With HSE06, we obtain for CdBe<sub>5</sub>Te<sub>6</sub> (space group P31m, trigonal) a computed E<sub>g</sub> (direct) of 3.12 eV and a mass per unit volume of 5.29 g/cm^3. Calculations on KNaHg<sub>2</sub>Sb<sub>2</sub>Te<sub>6</sub> (space group Pmn2<sub>1</sub>, orthorhombic) with r2SCANh yield a computed E<sub>g</sub> (direct) of 1.68 eV, a mass per unit volume of 5.32 g/cm^3 and an energy relative to competing phases of 17 meV/atom.